r²SCAN+rVV10 shifted to the HSE06 gap run on monoclinic KAgHgSe₂ (C2/m, monoclinic) finished: refractive index at 589 nm at 26° to the c axis = 2.43, n (λ = 589 nm, E at 36° to a) = 2.96, refractive index nb at 589 nm = 3.15
DFT (r2SCAN) run on cubic BaNi₄Si₁₂ (Im3̄, cubic) finished: small-sphere absorption in water over the 400–700 nm range = 11 μm²/μm³, small-sphere absorption in water over the 700–1350 nm range = 4.4 μm²/μm³
DFT (r2SCAN) run on monoclinic CaLa₂Ru (C2/m, monoclinic) finished: reflectance at 450 nm = 52 %, reflectance at 550 nm = 52 %, reflectance at 633 nm = 52 %, reflectance at 650 nm = 52 %
DFT (r2SCAN) run on monoclinic Zr₂Rh₄Ga₃ (C2/m, monoclinic) finished: formation energy from the elements = -0.81 eV per atom
DFT (r2SCAN) run on rhombohedral YNiCu₂ (R3m, rhombohedral) finished: unscreened plasma energy of the conduction electrons = 4.77 eV, minimum Drude plasma frequency over polarization directions = 3.42 eV, lowest plasmon energy = 12.34 eV, localised surface plasmon Q factor (−ε1/ε2) for 633 nm light = 0.49, solar absorptance αs (opaque) = 35 %, fraction of daylight transmitted by a 10-nm-thick film = 29 %
DFT (r2SCAN) run on monoclinic Zr(PO₄)F (C2/c, monoclinic) finished: principal component of the electric field gradient at the zirconium site = 14.1 ×10²¹ V/m², electric field gradient asymmetry η at the zirconium nucleus = 0.21, magnitude of CQ(Zr) = 60.2 MHz, highest nuclear quadrupole resonance frequency of zirconium = 17.9 MHz, principal component of the electric field gradient at the phosphorus site = -1.00 ×10²¹ V/m², electric field gradient asymmetry η at the phosphorus nucleus = 0.80
hybrid DFT (HSE06) run on Co2(TeO3)F2 (Pnma) finished: computed min. direct gap = 4.45 eV, computed band gap with SOC = 4.35 eV
DFT (r2SCAN) run on tetragonal VCr₂Si (P4₂/mmc, tetragonal) finished: magnitude of CQ(Cr) = 4.20 MHz, highest nuclear quadrupole resonance frequency of chromium = 2.30 MHz, principal component of the electric field gradient at the silicon site = -0.74 ×10²¹ V/m², electric field gradient asymmetry η at the silicon nucleus = 0.67